Calculated properties

FeNi6Pd [P4/mmm] by DFT (r2SCAN) -> ΔH_f -0.04 eV/atom
RbLiSiAs2 [No. 12] by r2SCAN+rVV10 -> electron DOS mass m_de 0.29 m_e, N_C (300 K) 3.9e+18 cm⁻³, energy separation to the next conduction band 0.76 eV, hole effective mass m_h* 0.64 m_e, density of states effective mass of holes 1.7 m_e, effective density of states for holes at T = 300 K 5.5e+19 cm⁻³
Na6InSn2 [No. 166] by DFT (r2SCAN) -> ΔH_f -0.22 eV/atom
Sc2AgS [No. 63] by DFT (r2SCAN) -> ΔH_f -1.15 eV/atom
Ca8Ir2Sn [C2] by DFT (r2SCAN) (remark: metallic, and in good metals electrons carry most of the heat) -> K/G 2.09, P-wave velocity V_P 3.61 km s⁻¹, transverse speed of sound 1.95 km s⁻¹, Debye sound velocity v_D 2.18 km s⁻¹, θ_Debye 205 K, minimum phonon thermal conductivity 0.42 W/m-K
Ta4Nb5Pt2 [No. 12] by DFT (r2SCAN) -> 5d-projected local density of states at the Fermi level per eV per tantalum atom 0.65, 4d-projected local density of states at the Fermi level per eV per niobium atom 0.63, 5d-projected local density of states at the Fermi level per eV per platinum atom 0.29
Sc5NiAl4 [No. 123] by DFT (r2SCAN) -> bare intraband plasma frequency ħω_p 3.35 eV, lowest unscreened intraband plasma energy over electric-field directions 2.68 eV, lowest plasmon energy 14.46 eV, LSPR quality factor −ε′/ε″ (λ = 633 nm) 0.00, solar absorptance of an opaque sample 45 %, luminous transmittance of a 10 nm thick film 21 %
BaO2 [C2/c] by DFT (r2SCAN) -> average Ba Bader charge 1.60 e, average O Bader charge -0.80 e
LiUF5 [No. 88] by r2SCAN+U -> absolute difference between majority- and minority-spin VBM energies 3.26 eV, E_CBM(opposite spin) − E_CBM 1.09 eV
Al2Se2S [No. 12] by r2SCAN+rVV10 -> hole eff. mass (9° from [101]) 0.61 m_e, effective mass of holes at 27° to the ab-plane normal 1.9 m_e, b-axis hole effective mass 2.9 m_e
Tl3SnV2F9 [No. 164] by r2SCAN+U shifted to the HSE06 gap -> refractive index in the long-wavelength limit 1.89, optical permittivity ε_opt 3.57, RI at 589 nm 2.02, Δn (long-wavelength limit) 0.003, optical anisotropy Δn (589 nm) 0.011, direct absorption edge (α = 1 μm⁻¹) 2.08 eV
BaIn2P2 [No. 11] by r2SCAN+rVV10 -> Ba 5p orbital occupancy per atom 6.0, mean energy of the filled barium 5p states measured from the valence band edge -13.71 eV, In 5s orbital occupancy per atom 1.1, mean energy of the filled indium 5s states measured from the valence band edge -5.91 eV, In 5p orbital occupancy per atom 1.9, P 3p orbital occupancy per atom 4.2